| compound | symmetry | method | result |
|---|---|---|---|
| lithium aluminum ditelluride | Pna2_1 | HSE06 hybrid DFT | calculated Eg 3.1 eV |
| Mg2 Pd1 Pr1 Sn1 | I4/mmm | linear response in PBEsol | electron-phonon coupling parameter λel-ph 0.28 |